DFT results

amorphous SiO2 with 4.1 OH/nm², bis(tert-butylimido)bis(dimethylamido)molybdenum adsorbed on a full inhibitor layer of butylphosphonic acid (bound by BuPO3H2 + OH* → PC4H10O3* + H2O; 3.4 per nm²), less one molecule per cell,, 1.45 nm² cell, gas at 10 Pa by transition-state theory on HSE06-D3(BJ)//r2SCAN+rVV10 (remark: not checked against measurements; one patch of a glass that a learned potential made; the slab has a lower form; with estimated vibrations) -> log10 of the equilibrium fractional coverage of the molecular (non-dissociated) precursor state at 250 °C, ignoring its reactions -6.3